First-principles data

| formula | space group | functional | calculated direct gap E<sub>g</sub>^dir [eV] |
|---|---|---|---|
| AgLi<sub>2</sub>PS<sub>4</sub> | Pmn2<sub>1</sub>, no. 31 | DFT (r2SCAN) | 2.95 |